Simulation summary

Within rev-vdW-DF2, a two-dimensional structure of Ge$_2$O$_3$ in R$\bar{3}$, rhombohedral (1L) is found to have a hole conductivity effective mass (directional harmonic mean) of 1.206 m0.